Sr2NBr in R-3m, mobile holes (h⁺) by HSE06 + spin-orbit coupling (remark: The holes are so heavy that they may hop rather than move in bands, which the calculation assumes) → (PF/τ)_max (300 K) 15 ×10¹⁰ W/(m K² s), (PF/τ)_max (600 K) 22 ×10¹⁰ W/(m K² s), (PF/τ)_max (900 K) 25 ×10¹⁰ W/(m K² s)
Ba2HfZrS6 in Fm-3m by r²SCAN+rVV10 → calculated minimum direct band gap with spin-orbit coupling 0.80 eV
CsYbSe2 in P63/mmc, at 300 K by r²SCAN+rVV10 → 50% thermal conductivity accumulation frequency at 100 nm grain size 46 cm⁻¹, 90% thermal conductivity accumulation frequency at 100 nm grain size 80 cm⁻¹
Ba2BiAlO6 in Fm-3m by r²SCAN + spin-orbit coupling (remark: The undoped crystal's own electrons and holes change the coefficient by 10 μV/K or more up to 10¹⁸ per cm³ at 300 K, up to 10²⁰ at 600 K and up to 10²⁰ at 900 K, and the second set's often at heavier doping and lower temperature too. Those values, of which some even have their sign reversed, hang on the gap, and on giving electrons and holes the same relaxation time. r2SCAN usually makes a gap too narrow. HSE06 gives these bands a gap of 1.24 eV) → relaxation-time-normalized electrical conductivity of the undoped crystal at 300 K 0.011 ×10¹⁸ per Ω m s, relaxation-time-normalized electrical conductivity of the undoped crystal at 600 K 0.53 ×10¹⁸ per Ω m s, relaxation-time-normalized electrical conductivity of the undoped crystal at 900 K 2.1 ×10¹⁸ per Ω m s
LaGaOS2 in Pbcm, 300 K by r²SCAN → cubic anharmonic force as a percentage of the harmonic force at classical thermal displacements 16, 4ph percentage of the scattering rate of heat-carrying modes 7, wave-like tunneling share of κL in percent 9
SrAgSeF in P4/nmm by r²SCAN → per-axis rms displacement of Ag atoms from equilibrium at 298 K 0.146 Å, per-axis rms displacement of Sr atoms from equilibrium at 298 K 0.096 Å, per-axis rms displacement of Se atoms from equilibrium at 298 K 0.100 Å, per-axis rms displacement of F atoms from equilibrium at 298 K 0.105 Å
ordered Ga0.2Al0.8P in Imm2 by r²SCAN → static dielectric constant 9.9
Gd3(SeO3)4F in P63mc by r²SCAN → formation energy per atom -2.17 eV/atom